## tin substituted for niobium at the 180° domain wall on the (112̄0) plane of LiNbO₃ (space group R3c), Y-wall geometry, charge state -1, defect at (0, 0, 0) in the paraelectric parent's rhombohedral setting, one defect per 82 Å² of wall area
r2SCAN on r2SCAN+rVV10 geometries results
remark: not checked against measurements; uncorrected for its images' field, which can attract the wall
binding energy between defect and domain wall, Eb > 0 for attraction: 0.146 eV
magnitude of the defect energy difference between the two domains: 0.000 eV

## hexagonal wurtzite AlN containing indium on 8.33% of cation sites, arranged as whole columns along [0001], variable-cell relaxation to zero stress, Al₄₄In₄N₄₈ supercell, single-domain state
r2SCAN+rVV10 results
remark: this method missed its lab check
d33: 5.0 pm/V
d31: -2.2 pm/V
d15: -3.0 pm/V
piezoelectric strain coefficient d33,f of a laterally clamped film, along c: 3.82 pm/V